DFT results

| Formula | System | Method | Remark | Highest occupied state of the slab's upper half relative to the vacuum level [eV] | LUMO level of the upper half of the slab relative to vacuum [eV] |
|---|---|---|---|---|---|
| GaN(0001) with every outermost Ga singly capped (NH₂:NH₃ = 3:1), following NH₂ → Cl ligand exchange at 2.9 nm⁻² | surface unit cell of 1.05 nm² | r2SCAN+rVV10 | the polar slab has an unscreened field | -5.93 | -2.46 |
| 13.1 H atoms nm⁻² on initially bare Si₀.₅Ge₀.₅(100) with p(2×2) buckled dimers | surface unit cell of 1.23 nm² | HSE06//r2SCAN+rVV10 | a rebuilt layer, which a real surface needn't reach; one random arrangement of the alloy; r2SCAN+rVV10 missed its lab check on level shifts | -5.29 | -3.28 |